First-principles data

DD-PBE0 on HSE06 geometries gives Cd on Mg's site in MgO [Fm-3m] (charge +1, spin 1/2, about D2h symmetry, nucleus: O with 5 Mg at 2.03 to 2.12 Å and 1 Cd at 2.22 Å, 3.08 Å from the atom with the most spin, mean of 2 alike) a Fermi contact hyperfine coupling a_iso of ¹⁷O of 7.77 MHz, an anisotropic ¹⁷O hyperfine coupling constant b (A∥ = a + 2b) of -0.17 MHz, a ¹⁷O NQCC of -0.80 MHz and a net unpaired spin inside the atomic Voronoi polyhedron of -0.004 electrons.
PBE0-D3(BJ)/SMD//B3LYP-D4 gives the aqueous cleavage of the Ge-O bond of Ge(OH)-OGeOH (a cluster model of GeO) by OH⁻ (3 further explicit waters, etchant at 1 mol/L, associative path) (remark: this method missed its lab check) a complexation free energy at 25 °C (reactant complex minus separated reactants) of 13.8 kJ/mol, a ΔG at 25 °C from the separated reactants to the first transition state (Ge–O bond formation with hydrogen transfer) of 13.7 kJ/mol, a ΔG for forming the first intermediate, an adduct, from the separate reactants at 25 °C of -51.0 kJ/mol, a free energy of the second transition state (2 hydrogen transfers) with respect to the isolated reactants at 25 °C of -0.4 kJ/mol, a ΔG(separated reactants → adduct Int2) at 25 °C of -8.6 kJ/mol and a relative Gibbs energy of TS3 (Ge-O scission, 25 °C, separated reactants = 0) of 19.0 kJ/mol.
CCSD(T)//ωB97X-D3(BJ) predicts that the gas-phase dissociative ionization e⁻ + Zn(NMe2) → Zn + NMe2⁺ (rearranged) + 2 e⁻ (remark: not checked against measurements) has a thermochemical onset at 0 K of 6.26 eV.
rev-vdW-DF2 gives COOH adsorbed on Ru(10-15) precovered with 2.2 tmm per nm² (1.35 nm² cell, tmm: trimethylenemethane) (remark: the layer rearranges into a lower form than its reference; the search may have missed a lower arrangement of the layer) a shortest O-Ru distance (adsorbate O, surface Ru) of 2.12 Å, a shortest C-Ru distance (adsorbate C, surface Ru) of 2.03 Å, a longest O-C bond length in the adsorbate of 1.35 Å and an O–H bond distance in the adsorbate of 0.99 Å.